First-principles data

Q: What does PBEsol give for HfZr7C4N (space group R3m)?
A: The average volume per atom is 15.3 Å³/atom.

Q: What does PBEsol+SOC give for BaGe4Pd6 (space group P-6m2)?
A: The density of states N(E) averaged over approximately EF ± 0.4 eV is 0.444 states/eV per atom.

Task: estimate the HSE06 result for the (110) surface of Mg4In5Ga (space group P4/mmm) (9.1 Å film).
Answer: theoretical band-gap energy 0.00 eV

Task: estimate the SOGGA result for Ni2SnZr2 (space group P42/mnm) (remark: doubtful: it includes the strain energy of another functional's geometry).
Answer: E_form -0.65 eV/atom

Q: What does r2SCAN give for Ge3Se4(010) (space group C2/m) (7.4 Å thin film)?
A: The ⟨dNN⟩ is 2.453 Å, the geometric slab thickness excluding atomic radii is 6.706 Å and the smallest interatomic separation is 2.360 Å.

Task: estimate the LDA result for Bi4PdRh(101) (space group P4/mmm) (3.9 Å thin film).
Answer: WF 4.32 eV

Task: estimate the PBEsol result for a cadmium dopant on a silver site (Cd_{Ag}) in AgBi6Pt (space group R-3) (1 in every 4 substituted).
Answer: substitution energy E_sub 0.05 eV

Task: estimate the PBEsol result for the (100) surface of La3IrPt (space group C2/m) (14.2 Å film).
Answer: WF 2.73 eV